## hydroxylated (101) face of α-cristobalite (SiO2) bearing 4.9 Q³ silanols per nm², etch step (*O)TiF3 + HF(g) + H2O(g) → *OH + H2O(g) + TiF4(g) (HF breaking the last Ti-O back bond, with H2O as the proton's relay; once the site has reacted with 2 HF; Ti in place of the reacting Si atom; the site also has a dative bond to *OH), 1.63 nm² supercell
r2SCAN+rVV10 results
remark: this method missed its lab check on barriers; a higher saddle may lie on the way; the saddle covers only a later part of the step
activation barrier (from the adsorbed state): 0.66 eV